DFT results

GaB3N3P [Pmm2], at 2 GPa by GLLB-SC (remark: doubtful) => hole mass (harmonic mean over directions) 0.487 m_e
GeSi$_3$O$_8$ [Pmmm, no. 47], -1.5% uniaxial strain along [001] by DFT-PBE => hole mass (harmonic mean over directions) 1.281 m_e, energy relative to the unstrained cell 2.849 meV/atom, uniaxial stress, positive in tension -7.357 GPa
CuBiTeCl$_2$ [Cmcm, no. 63] by rev-vdW-DF2 => hole mass (harmonic mean over directions) 1.138 m_e
GaAl$_3$N$_4$ [Cm, no. 8] by DFT (LDA) => hole mass (harmonic mean over directions) 0.702 m_e
RbLuAsI [R3m, no. 160] by PBE+D3(BJ) => hole mass (harmonic mean over directions) 0.779 m_e, shear modulus (Hill average) 17.91 GPa, Young's modulus (Hill average) 45.06 GPa, elastic constant C11 58.61 GPa, elastic constant C12 19.06 GPa
HfSi$_4$C$_5$ [R3m, no. 160] by WC => hole mass (harmonic mean over directions) 0.725 m_e
ZrSn3S8 [R-3m], -2% uniaxial strain along [0001] by RPBE (remark: doubtful) => hole mass (harmonic mean over directions) 0.484 m_e
Sc$_4$InN$_5$ [I4/mmm, no. 139] by DFT-PBE (remark: doubtful: the gap is so narrow that the bands may be inverted) => hole mass (harmonic mean over directions) 0.380 m_e
Bi2FeAlO6 [R3], +1% uniaxial strain along [0001] by PW91 (remark: doubtful) => hole mass (harmonic mean over directions) 4.703 m_e
antifluorite Be$_2$C, -2.25% uniaxial strain along [111], other dimensions held by TPSS => hole mass (harmonic mean over directions) 0.312 m_e
MoO3, sheet by PBE+SOC => hole mass (harmonic mean over directions) 1.178 m_e
Na$_3$LiNb$_4$O$_{12}$ [C2, no. 5], +1.5% biaxial strain in the (001) plane by r²SCAN+D3(BJ)-ATM (remark: doubtful) => hole mass (harmonic mean over directions) 2.949 m_e